DFT results

Q: What does r2SCAN+rVV10 give for C8H18O4S4 in C2/c?
A: The b-axis hole mass mh,b is 7.7 mₑ.

Task: estimate the r2SCAN meta-GGA result for Ag4 I2 O4 Se1 in #33.
Answer: b-axis hole mass mh,b 1.6 mₑ, c-axis hole effective mass 1.6 mₑ and hole eff. mass (a direction) 3.0 mₑ

Task: estimate the r2SCAN meta-GGA result for Ba1 O3 Pd1 Sr1 in #12.
Answer: b-axis hole mass mh,b 1.1 mₑ and c-axis hole effective mass 2.8 mₑ

Q: What does r2SCAN+rVV10 give for C12H15NO5 in #4?
A: The b-axis hole mass mh,b is 1.3 mₑ, the hole eff. mass (a direction) is 11 mₑ and the hole effective mass mh* normal to the (001) plane is 43 mₑ.

Q: What does r2SCAN+rVV10 give for Au1 In1 S2 in #49?
A: The c-axis hole effective mass is 0.38 mₑ, the hole eff. mass (a direction) is 0.54 mₑ and the b-axis hole mass mh,b is 0.85 mₑ.

Task: estimate the r2SCAN+rVV10 result for H4 K5 N1 S17 Sn5 Zn4 in #119.
Answer: m* of holes parallel to the (001) plane 2.0 mₑ and c-axis hole effective mass 1.7 mₑ

Q: What does r2SCAN+rVV10 give for Ag(C4H4N2)(NO2) in C2/c?
A: The c-axis hole effective mass is 0.99 mₑ, the b-axis hole mass mh,b is 5.7 mₑ and the effective mass of holes normal to the (100) plane is 14 mₑ.

Task: estimate the r2SCAN meta-GGA result for Cu2 S2 Sr1 in #141.
Answer: m* of holes parallel to the (001) plane 0.68 mₑ and c-axis hole effective mass 6.0 mₑ

Task: estimate the r2SCAN+rVV10 result for C19H19NO in Cc.
Answer: c-axis hole effective mass 2.1 mₑ

Q: What does r2SCAN+rVV10 give for Ag2 Rb1 S4 Sb1 in #121?
A: The m* of holes parallel to the (001) plane is 0.54 mₑ and the c-axis hole effective mass is 0.99 mₑ.

Task: estimate the r2SCAN meta-GGA result for Na2Er2HfS6 in C2/m.
Answer: b-axis hole mass mh,b 0.51 mₑ, hole eff. mass (a direction) 0.61 mₑ and hole effective mass mh* normal to the (001) plane 8.3 mₑ

Q: What does r2SCAN+rVV10 give for Ag1 Cs1 Np1 S3 in #63?
A: The hole eff. mass (a direction) is 1.7 mₑ, the c-axis hole effective mass is 2.4 mₑ and the b-axis hole mass mh,b is 28 mₑ.

Q: What does r2SCAN meta-GGA give for Pu2Cl3F2 in C2/m?
A: The effective hole mass 24° away from the [101] direction is 14 mₑ.

Q: What does r2SCAN+U give for Ac1 Ir1 Ni1 O6 in #149?
A: The m* of holes parallel to the (001) plane is 11 mₑ and the c-axis hole effective mass is 3.3 mₑ.

Q: What does r2SCAN meta-GGA give for Ba3 O9 Tm4 in #155?
A: The m* of holes parallel to the (001) plane is 5.2 mₑ and the c-axis hole effective mass is 2.2 mₑ.

Task: estimate the r2SCAN+U result for Fe1 Ga1 Mn2 O6 in #1.
Answer: hole effective mass at 14° from the normal to the ac plane 1.1 mₑ, hole band mass in a direction inclined at 24° to [001] 4.2 mₑ and valence-band hole effective mass at an angle of 10° to a 5.2 mₑ

Q: What does r2SCAN meta-GGA give for In1 O3 Rb1 Sr1 in #63?
A: The c-axis hole effective mass is 1.1 mₑ, the hole eff. mass (a direction) is 10 mₑ and the b-axis hole mass mh,b is 11 mₑ.

Task: estimate the r2SCAN meta-GGA result for Cl1 O3 Pm1 Se1 in #62.
Answer: hole eff. mass (a direction) 3.7 mₑ, c-axis hole effective mass 9.7 mₑ and b-axis hole mass mh,b 10 mₑ

Task: estimate the r2SCAN meta-GGA result for F2 O1 Pd2 in #1.
Answer: valence-band hole effective mass at an angle of 11° to a 2.4 mₑ, mh* (14° from c*) 2.9 mₑ and hole effective mass at 8° from the normal to the ac plane 29 mₑ

Task: estimate the r2SCAN meta-GGA result for N5 Pm4 Sm1 in #79.
Answer: m* of holes parallel to the (001) plane 0.58 mₑ and c-axis hole effective mass 0.47 mₑ

Q: What does r2SCAN meta-GGA give for Mg2NF in I41/amd?
A: The m* of holes parallel to the (001) plane is 5.1 mₑ and the c-axis hole effective mass is 0.79 mₑ.

Q: What does r2SCAN meta-GGA give for Ca2 O8 P2 Pd1 in #12?
A: The b-axis hole mass mh,b is 1.8 mₑ.

Task: estimate the r2SCAN meta-GGA result for Ba2P2O7 (dibarium pyrophosphate) in #1.
Answer: valence-band hole effective mass at an angle of 11° to a 5.7 mₑ and hole effective mass mh* at 12° from [010] 11 mₑ

Task: estimate the r2SCAN+rVV10 result for K5AuPoO2 in P4/mmm.
Answer: m* of holes parallel to the (001) plane 2.9 mₑ and c-axis hole effective mass 3.5 mₑ

Task: estimate the r2SCAN+U result for Cu1 F4 Ni1 in #65.
Answer: c-axis hole effective mass 2.0 mₑ and b-axis hole mass mh,b 7.8 mₑ

Task: estimate the r2SCAN+U result for Mo1 O6 Ta1 Zn2 in #11.
Answer: effective hole mass 7° away from the [101] direction 4.5 mₑ, b-axis hole mass mh,b 6.1 mₑ and effective hole mass 7° away from the [10−1] direction 10 mₑ

Q: What does r2SCAN+rVV10 give for Ga2 I4 Sr1 in #12?
A: The valence-band hole effective mass at an angle of 9° to a is 0.66 mₑ, the mh* (9° from c*) is 1.3 mₑ and the b-axis hole mass mh,b is 2.2 mₑ.

Q: What does r2SCAN+rVV10 give for C8H20I4N2O2Pb in #15?
A: The b-axis hole mass mh,b is 0.26 mₑ and the hole eff. mass (a direction) is 0.27 mₑ.

Task: estimate the r2SCAN meta-GGA result for Ba2 O5 Sc2 in #15.
Answer: effective hole mass 5° away from the [10−1] direction 1.6 mₑ, effective hole mass 3° away from the [101] direction 5.1 mₑ and b-axis hole mass mh,b 21 mₑ

Q: What does r2SCAN+U+rVV10 give for Br4 Tl2 V1 in #55?
A: The hole eff. mass (a direction) is 1.9 mₑ, the c-axis hole effective mass is 2.7 mₑ and the b-axis hole mass mh,b is 2.9 mₑ.

Task: estimate the r2SCAN+rVV10 result for Br5 Hg2 Li1 in #1.
Answer: effective hole mass 15° away from the [011] direction 1.6 mₑ, effective hole mass 7° away from the [1−10] direction 3.9 mₑ and effective hole mass 12° away from the [11−1] direction 6.7 mₑ

Task: estimate the r2SCAN meta-GGA result for Ag1 Ba1 Ge1 Li1 S4 in #82.
Answer: m* of holes parallel to the (001) plane 0.82 mₑ and c-axis hole effective mass 1.2 mₑ